DFT results

Within DFT-r2SCAN, ScInF6 in R-3 is found to have a m<sub>e</sub>* of 0.72 m₀. Within DFT-r2SCAN, β-NaFeO2-type MgSiN<sub>2</sub> is found to have a m<sub>e</sub>* of 0.37 m₀.